First-principles data

## actinium palladium antimonide (AcPdSb) in F-43m, #216
r2SCAN+rVV10 results
central 80% width of the occupied Pd d PDOS: 2.15 eV

## Mg₄Pd₃Bi intermetallic in P4/mmm, #123
r2SCAN meta-GGA results
central 80% width of the occupied Pd d PDOS: 2.36 eV